bare W(110), HfCl4 adsorbed on a full inhibitor layer of thiophene (bound by thiophene → C4H4S*; 2.7 per nm²), 1.48 nm² cell
functional: transition-state theory on r2SCAN+rVV10
remark: not checked against measurements; with estimated vibrations
activation energy of non-dissociative desorption at 250 °C (Arrhenius): 0.74 eV
base-10 logarithm of the Arrhenius A factor for non-dissociative desorption in s⁻¹ at 250 °C: 18.3
log10 of the rate constant for non-dissociative desorption in s⁻¹ at 150 °C: 9.5
log10 of the rate constant for non-dissociative desorption in s⁻¹ at 250 °C: 11.2
log10 of the rate constant for non-dissociative desorption in s⁻¹ at 350 °C: 12.3

clean ruthenium (0001) surface, RuO4 adsorbed on a full inhibitor layer of bis(dimethylamino)dimethylsilane (bound by SiMe2(NMe2)2 → SiC6H17N2* + ½ H2; 1.9 per nm²), slab cell with a surface area of 1.57 nm²
functional: transition-state theory on optB88-vdW//r2SCAN+rVV10
remark: not checked against measurements; the adsorbed precursor is ionized, so this holds only at about one per cell; with estimated vibrations
activation energy of non-dissociative desorption at 250 °C (Arrhenius): 1.37 eV
log10 of the rate constant for non-dissociative desorption in s⁻¹ at 150 °C: -0.9
log10 of the rate constant for non-dissociative desorption in s⁻¹ at 250 °C: 2.2
log10 of the rate constant for non-dissociative desorption in s⁻¹ at 350 °C: 4.3

clean silicon (100) surface with p(2×2) ordering of buckled dimers, SiHCl3 adsorbed, slab cell with a surface area of 1.18 nm²
functional: transition-state theory on r2SCAN+rVV10
activation energy of non-dissociative desorption at 250 °C (Arrhenius): 0.31 eV
base-10 logarithm of the Arrhenius A factor for non-dissociative desorption in s⁻¹ at 250 °C: 15.8
log10 of the rate constant for non-dissociative desorption in s⁻¹ at 150 °C: 12.1
log10 of the rate constant for non-dissociative desorption in s⁻¹ at 250 °C: 12.8

bare Cu(111), HfCl4 adsorbed on a full inhibitor layer of butanethiol (bound by BuSH → C4H9S* + ½ H2; 6.1 per nm²), less one molecule per cell,, 1.48 nm² cell
functional: transition-state theory on optB88-vdW//r2SCAN+rVV10
remark: not checked against measurements; with estimated vibrations
activation energy of non-dissociative desorption at 250 °C (Arrhenius): 0.58 eV
log10 of the rate constant for non-dissociative desorption in s⁻¹ at 150 °C: 9.6
log10 of the rate constant for non-dissociative desorption in s⁻¹ at 250 °C: 10.9
log10 of the rate constant for non-dissociative desorption in s⁻¹ at 350 °C: 11.8

amorphous Si3N4 with surface densities of 4.3 NH2 and 4.3 NH per nm², bis(cyclopentadienyl)cobalt adsorbed, slab cell with a surface area of 1.16 nm²
functional: transition-state theory on r2SCAN+rVV10
remark: not checked against measurements; one patch of a glass that a learned potential made; the slab has a lower form
activation energy of non-dissociative desorption at 250 °C (Arrhenius): 0.62 eV
base-10 logarithm of the Arrhenius A factor for non-dissociative desorption in s⁻¹ at 250 °C: 16.9
log10 of the rate constant for non-dissociative desorption in s⁻¹ at 150 °C: 9.4
log10 of the rate constant for non-dissociative desorption in s⁻¹ at 250 °C: 10.9
log10 of the rate constant for non-dissociative desorption in s⁻¹ at 350 °C: 11.8
log10 of the rate constant for non-dissociative desorption in s⁻¹ at 450 °C: 12.5

clean molybdenum (110) surface, MoO2Cl2 adsorbed on a full inhibitor layer of 3-hexyne (bound by hexyne → C6H9* + ½ H2; 3.3 per nm²), slab cell with a surface area of 1.54 nm²
functional: transition-state theory on r2SCAN+rVV10
remark: not checked against measurements; the adsorbed precursor is ionized, so this holds only at about one per cell; with estimated vibrations
activation energy of non-dissociative desorption at 400 °C (Arrhenius): 0.53 eV
base-10 logarithm of the Arrhenius A factor for non-dissociative desorption in s⁻¹ at 400 °C: 16.4
log10 of the rate constant for non-dissociative desorption in s⁻¹ at 250 °C: 11.3
log10 of the rate constant for non-dissociative desorption in s⁻¹ at 400 °C: 12.4
log10 of the rate constant for non-dissociative desorption in s⁻¹ at 550 °C: 13.1

methyl-terminated amorphous SiO2 with residual OH (2.8 Si-CH3 and 1.4 OH per nm²), a model of SiOCH, NH3 adsorbed on a full inhibitor layer of bis(dimethylamino)dimethylsilane (bound by SiMe2(NMe2)2 + H* → SiC4H12N* + C2H7N; 0.7 per nm²), slab cell with a surface area of 1.45 nm²
functional: transition-state theory on rev-vdW-DF2//r2SCAN+rVV10
remark: r2SCAN+rVV10 missed its lab check on layers' densities and losses; one patch of a glass that a learned potential made; the slab may have a lower form
activation energy of non-dissociative desorption at 250 °C (Arrhenius): 0.22 eV
log10 of the rate constant for non-dissociative desorption in s⁻¹ at 150 °C: 11.4
log10 of the rate constant for non-dissociative desorption in s⁻¹ at 250 °C: 11.9
log10 of the rate constant for non-dissociative desorption in s⁻¹ at 350 °C: 12.2
log10 of the rate constant for non-dissociative desorption in s⁻¹ at 450 °C: 12.5

bare tetragonal W2N(001), of the β-Mo2N type, aniline adsorbed, slab cell with a surface area of 1.46 nm²
functional: transition-state theory on r2SCAN+rVV10
remark: not checked against measurements; the slab has a lower form
activation energy of non-dissociative desorption at 250 °C (Arrhenius): 3.53 eV
base-10 logarithm of the Arrhenius A factor for non-dissociative desorption in s⁻¹ at 250 °C: 19.1
log10 of the rate constant for non-dissociative desorption in s⁻¹ at 150 °C: -22.9
log10 of the rate constant for non-dissociative desorption in s⁻¹ at 250 °C: -14.8
log10 of the rate constant for non-dissociative desorption in s⁻¹ at 350 °C: -9.4
log10 of the rate constant for non-dissociative desorption in s⁻¹ at 450 °C: -5.5

amorphous Al2O3 with 7.2 OH per 100 Å² of surface, tetrakis(dimethylamido)molybdenum adsorbed, slab cell with a surface area of 1.11 nm²
functional: transition-state theory on rev-vdW-DF2//r2SCAN+rVV10
remark: not checked against measurements; a lower, reacted state exists; a structure isn't fully relaxed; one patch of a glass that a learned potential made; the slab has a lower form
activation energy of non-dissociative desorption at 250 °C (Arrhenius): 0.98 eV
log10 of the rate constant for non-dissociative desorption in s⁻¹ at 150 °C: 10.1
log10 of the rate constant for non-dissociative desorption in s⁻¹ at 250 °C: 12.4

bare TiSi2 (C54) (001), MoO2Cl2 adsorbed on a full inhibitor layer of aniline (bound by aniline → C6H6N* + H*; 4.5 per nm²), less one molecule per cell,, slab cell with a surface area of 1.57 nm²
functional: transition-state theory on rev-vdW-DF2//r2SCAN+rVV10
remark: not checked against measurements; the slab has a lower form; with estimated vibrations
activation energy of non-dissociative desorption at 400 °C (Arrhenius): 0.94 eV
log10 of the rate constant for non-dissociative desorption in s⁻¹ at 250 °C: 10.2
log10 of the rate constant for non-dissociative desorption in s⁻¹ at 400 °C: 12.2

aminated monoclinic HfO2(001) surface with 3.8 NH2 and 3.8 OH groups per nm² (all in bridging sites), butanethiol adsorbed, slab cell with a surface area of 1.06 nm²
functional: transition-state theory on optB88-vdW//r2SCAN+rVV10
remark: not checked against measurements; the slab has a lower form
activation energy of non-dissociative desorption at 250 °C (Arrhenius): 0.76 eV
log10 of the rate constant for non-dissociative desorption in s⁻¹ at 150 °C: 8.7
log10 of the rate constant for non-dissociative desorption in s⁻¹ at 250 °C: 10.4
log10 of the rate constant for non-dissociative desorption in s⁻¹ at 350 °C: 11.6
log10 of the rate constant for non-dissociative desorption in s⁻¹ at 450 °C: 12.4

amorphous TiO2 with 4.1 OH per 100 Å² of surface, H2 adsorbed on a full inhibitor layer of aniline (bound by aniline + OH* → C6H6N* + H2O; 2.7 per nm²), slab cell with a surface area of 1.46 nm²
functional: transition-state theory on optB88-vdW//r2SCAN+rVV10
remark: r2SCAN+rVV10 missed its lab check on layers' densities and losses; one patch of a glass that a learned potential made
activation energy of non-dissociative desorption at 250 °C (Arrhenius): 0.10 eV
log10 of the rate constant for non-dissociative desorption in s⁻¹ at 150 °C: 12.0
log10 of the rate constant for non-dissociative desorption in s⁻¹ at 250 °C: 12.3
log10 of the rate constant for non-dissociative desorption in s⁻¹ at 350 °C: 12.4
log10 of the rate constant for non-dissociative desorption in s⁻¹ at 450 °C: 12.5

OH-covered Cu2O(100) (5.6 bridging OH per nm²), a model for native Cu oxide, (1,3-cyclohexadiene)(p-cymene)ruthenium adsorbed, slab cell with a surface area of 1.43 nm²
functional: transition-state theory on HSE06-D3(BJ)//r2SCAN+rVV10
remark: not checked against measurements; crowded by its periodic images
activation energy of non-dissociative desorption at 250 °C (Arrhenius): 1.34 eV
log10 of the rate constant for non-dissociative desorption in s⁻¹ at 150 °C: 2.3
log10 of the rate constant for non-dissociative desorption in s⁻¹ at 250 °C: 5.4
log10 of the rate constant for non-dissociative desorption in s⁻¹ at 350 °C: 7.4
log10 of the rate constant for non-dissociative desorption in s⁻¹ at 450 °C: 8.9